Computed values

[rev-vdW-DF2] RhO(EtCp) adsorbed on Rh(100) (remark: a bond is so stretched that an adsorbate may be little more than its pieces): r(Rh–O) within the adsorbate = 1.85 Å